Calculated properties

Formula; Symmetry; Case; experiment; Functional; Remark; Result
tetragonal Mo-Ni compound Mo2Ni; I4/mcm; -; -; HSE06 hybrid DFT; -; "D(E) averaged from about 0.2 eV below to about 0.2 eV above EF 0.664 states/eV per atom; G_VRH 108.5 GPa; Young's modulus (Voigt–Reuss–Hill average) 285.8 GPa; elastic stiffness coefficient c11 403.6 GPa; elastic stiffness coefficient c12 225.6 GPa; elastic stiffness coefficient c13 158.5 GPa"
Cu3Ga; Fm-3m; -; -; DFT-LDA; -; "D(E) averaged from about 0.2 eV below to about 0.2 eV above EF 0.259 states/eV per atom; average Fermi velocity 11.96 10⁵ m/s"
3C-silver; -; +1.5% biaxial strain in the (111) plane; -; HSE06 hybrid DFT; -; "D(E) averaged from about 0.2 eV below to about 0.2 eV above EF 0.235 states/eV per atom; average Fermi velocity 16.16 10⁵ m/s"
cubic Cr-Co-Al compound CrCo2Al; Fm-3m; +2% biaxial strain in the (001) plane; -; optB88-vdW; -; "D(E) averaged from about 0.2 eV below to about 0.2 eV above EF 1.030 states/eV per atom; average Fermi velocity 1.217 10⁵ m/s; spin polarisation near the Fermi level 98.97 %; highest spin moment of any atom 1.577 Bohr magnetons; strain energy Es 5.730 meV/atom; average in-plane stress (tensile positive) 3.842 GPa"
hexagonal Hf-Zr compound HfZr2; P6/mmm; -; -; HSE06 hybrid DFT; -; "D(E) averaged from about 0.2 eV below to about 0.2 eV above EF 0.526 states/eV per atom; average Fermi velocity 3.686 10⁵ m/s"
Heusler ZrNi2In; Fm-3m; -; -; TM; -; "D(E) averaged from about 0.2 eV below to about 0.2 eV above EF 0.805 states/eV per atom; average Fermi velocity 3.324 10⁵ m/s"
SrAg2GeP; I4mm; -; -; HSE06 hybrid DFT; -; D(E) averaged from about 0.2 eV below to about 0.2 eV above EF 0.175 states/eV per atom
hexagonal Ga2C (gallium carbide); P6_3/mmc; -; -; DFT-LDA; -; D(E) averaged from about 0.2 eV below to about 0.2 eV above EF 0.101 states/eV per atom
body-centered cubic tantalum; -; +2.4% uniaxial strain along [111], other dimensions held; unstrained Ta (Im-3m): plasma energy = 6.2 eV; WC; -; "D(E) averaged from about 0.2 eV below to about 0.2 eV above EF 1.422 states/eV per atom; average Fermi velocity 5.668 10⁵ m/s; polarization-averaged intraband plasma energy 8.666 eV; free-carrier plasma energy in the ab plane 8.666 eV; c-axis unscreened plasma energy 8.665 eV; ρ × λ (directional average) 4.282 10⁻¹⁶ Ω m²"
Al4AuCu; I422; -; -; SOGGA11; doubtful; D(E) averaged from about 0.2 eV below to about 0.2 eV above EF 0.377 states/eV per atom
hexagonal W-Ru-Al compound W2Ru3Al3; P-6m2; -; -; r2SCAN meta-GGA; doubtful; D(E) averaged from about 0.2 eV below to about 0.2 eV above EF 0.588 states/eV per atom
orthorhombic ZrNbN2 (zirconium niobium nitride); Pmmn; -; -; v2-sregTM; -; D(E) averaged from about 0.2 eV below to about 0.2 eV above EF 0.416 states/eV per atom
tetragonal Cu-In compound Cu2In; I4/mmm; -; -; SOGGA11; -; "D(E) averaged from about 0.2 eV below to about 0.2 eV above EF 0.261 states/eV per atom; average Fermi velocity 11.12 10⁵ m/s"
rhombohedral Ba-Sr-Pd-Ga compound BaSrPdGa; R3m; at 4 GPa; -; HSE06 hybrid DFT; -; "D(E) averaged from about 0.2 eV below to about 0.2 eV above EF 0.805 states/eV per atom; average Fermi velocity 3.832 10⁵ m/s"
FeB-type titanium monosilicide; -; +1% biaxial strain in the (001) plane; -; HSE06 hybrid DFT; -; "D(E) averaged from about 0.2 eV below to about 0.2 eV above EF 0.187 states/eV per atom; strain energy Es 3.100 meV/atom; average in-plane stress (tensile positive) 3.219 GPa"
tetragonal SrCu2SiAs; I4mm; -; -; r2SCAN meta-GGA; -; "D(E) averaged from about 0.2 eV below to about 0.2 eV above EF 0.227 states/eV per atom; polarization-averaged intraband plasma energy 4.511 eV; free-carrier plasma energy in the ab plane 4.763 eV; c-axis unscreened plasma energy 3.959 eV; ρ × λ (directional average) 18.98 10⁻¹⁶ Ω m²; resistivity–mean free path product in the basal plane 17.62 10⁻¹⁶ Ω m²"
LiGaTe2; P3m1; on the lattice of LiAlTe2; -; r²SCAN+rVV10; -; D(E) averaged from about 0.2 eV below to about 0.2 eV above EF 0.133 states/eV per atom
tetragonal Pt-Ag-Cu compound PtAg2Cu4; I4/mmm; -; -; r2SCAN meta-GGA; -; D(E) averaged from about 0.2 eV below to about 0.2 eV above EF 0.309 states/eV per atom
tetragonal Hf-Ir-Cu compound HfIr2Cu; P4/mmm; -; -; TPSS; -; "D(E) averaged from about 0.2 eV below to about 0.2 eV above EF 0.815 states/eV per atom; average Fermi velocity 3.070 10⁵ m/s"
cubic Sc-Ir-Pb compound ScIr2Pb; Fm-3m; -; -; r²SCAN+rVV10; -; "D(E) averaged from about 0.2 eV below to about 0.2 eV above EF 0.307 states/eV per atom; average Fermi velocity 5.660 10⁵ m/s; spin polarisation near the Fermi level 73.95 %; highest spin moment of any atom 0.554 Bohr magnetons"
Ta2NbGeSi5; C2; -; -; LAK; -; D(E) averaged from about 0.2 eV below to about 0.2 eV above EF 0.328 states/eV per atom
TaNiSi4; R-3m; -; -; LDA (VWN); -; D(E) averaged from about 0.2 eV below to about 0.2 eV above EF 0.452 states/eV per atom
rhombohedral Sn2Si2Ge; R3m; -2.4% uniaxial strain along [0001], other dimensions held; -; PBEsol+SOC; -; D(E) averaged from about 0.2 eV below to about 0.2 eV above EF 0.053 states/eV per atom
hexagonal TaIrGe (tantalum iridium germanide); P-6m2; on the lattice of HfIrGe; -; HSE06 hybrid DFT; -; "D(E) averaged from about 0.2 eV below to about 0.2 eV above EF 0.158 states/eV per atom; average Fermi velocity 4.519 10⁵ m/s"
CaZn2GaSi; I-4m2; -; -; GGA-PBEsol; -; "D(E) averaged from about 0.2 eV below to about 0.2 eV above EF 0.229 states/eV per atom; polarization-averaged intraband plasma energy 5.554 eV; free-carrier plasma energy in the ab plane 6.596 eV; c-axis unscreened plasma energy 2.357 eV; ρ × λ (directional average) 16.57 10⁻¹⁶ Ω m²; resistivity–mean free path product in the basal plane 12.18 10⁻¹⁶ Ω m²"
tetragonal Sr2CuZnO4 (strontium copper zinc oxide); P4/mmm; on the lattice of Ba2CuZnO4; -; HSE06 hybrid DFT; -; D(E) averaged from about 0.2 eV below to about 0.2 eV above EF 0.073 states/eV per atom
cubic Mg-La compound Mg3La; Fm-3m; -; -; rSCAN; -; "D(E) averaged from about 0.2 eV below to about 0.2 eV above EF 0.457 states/eV per atom; average Fermi velocity 6.099 10⁵ m/s"
cubic Fe-Ni-Pb compound Fe2NiPb; F-43m; -; -; r²SCAN+rVV10; -; "D(E) averaged from about 0.2 eV below to about 0.2 eV above EF 0.478 states/eV per atom; average Fermi velocity 4.954 10⁵ m/s; spin polarisation near the Fermi level -27.36 %; highest spin moment of any atom 3.030 Bohr magnetons"
trigonal BaPtBiO6 (barium platinum bismuth oxide); P312; -0.5% uniaxial strain along [11-20]; -; HSE06 hybrid DFT; doubtful: the cell isn't fully relaxed; "D(E) averaged from about 0.2 eV below to about 0.2 eV above EF 0.391 states/eV per atom; strain energy Es -5.652 meV/atom; σ_uniaxial (tensile > 0) 0.196 GPa"
omega-phase titanium; -; +2.4% uniaxial strain along [1-100]; -; SG4; doubtful: the average over energy may be far from the value at the Fermi level itself, and can even change the other way; D(E) averaged from about 0.2 eV below to about 0.2 eV above EF 0.989 states/eV per atom
hexagonal Ti3Ru3BP2; P-62m; -; -; GGA-PBEsol; -; "D(E) averaged from about 0.2 eV below to about 0.2 eV above EF 0.726 states/eV per atom; G_VRH 122.1 GPa; Young's modulus (Voigt–Reuss–Hill average) 313.7 GPa; elastic stiffness coefficient c11 430.7 GPa; elastic stiffness coefficient c12 167.5 GPa; elastic stiffness coefficient c13 179.7 GPa"
VW2Mo5; I4/mmm; -; -; optB88-vdW; -; D(E) averaged from about 0.2 eV below to about 0.2 eV above EF 0.541 states/eV per atom